First-principles data

La3Si2 in No. 127, constrained to the Pu3Si2 lattice | LDA | density of states within about 0.2 eV of the Fermi level 1.054 states/eV per atom
ZrNiAs in No. 63, biaxially strained by +1.6% in the (001) plane | rev-vdW-DF2 | density of states within about 0.2 eV of the Fermi level 0.900 states/eV per atom | energy relative to the unstrained cell 4.551 meV/atom | mean in-plane stress, positive in tension 2.274 GPa
MoIr3Pt4 in No. 139 | LAK | density of states within about 0.2 eV of the Fermi level 1.119 states/eV per atom
monteponite (CdO), +1.6% equibiaxial strain in (001), other strain components zero | PBEsol | density of states within about 0.2 eV of the Fermi level 0.231 states/eV per atom | mean Fermi velocity 2.291 10⁵ m/s | energy relative to the unstrained cell 6.100 meV/atom | mean in-plane stress, positive in tension 4.628 GPa
BaRu2SbP in No. 107 | r²SCAN | density of states within about 0.2 eV of the Fermi level 0.398 states/eV per atom | shear modulus (Hill average) 39.39 GPa | Young's modulus (Hill average) 101.2 GPa | elastic constant C11 159.9 GPa | elastic constant C12 74.57 GPa | elastic constant C13 56.61 GPa
ordered Al0.5Ga0.5Te in No. 129, biaxially strained by -1.5% in the (001) plane | HSE06 (remark: doubtful: the k-mesh, or the interpolation on it, may be too coarse) | density of states within about 0.2 eV of the Fermi level 0.384 states/eV per atom
Ba2WInO6 in No. 225 | optPBE-vdW | density of states within about 0.2 eV of the Fermi level 0.821 states/eV per atom | shear modulus (Hill average) 70.46 GPa | Young's modulus (Hill average) 181.7 GPa | elastic constant C11 242.7 GPa | elastic constant C12 94.73 GPa | elastic constant C44 68.19 GPa
Mg2HfAu2Ga2 in R-3m | EV93 | density of states within about 0.2 eV of the Fermi level 0.381 states/eV per atom
Ba2IrAu in R3m | HSE06 | density of states within about 0.2 eV of the Fermi level 0.510 states/eV per atom | mean Fermi velocity 3.094 10⁵ m/s
Cr2Ru in No. 227 | HSE12s | density of states within about 0.2 eV of the Fermi level 0.618 states/eV per atom
InGaNSb in No. 156 | PBEsol | density of states within about 0.2 eV of the Fermi level 0.212 states/eV per atom
Hf3IrCu2Al3 in P-62m, at 12 GPa | PBEsol | density of states within about 0.2 eV of the Fermi level 0.660 states/eV per atom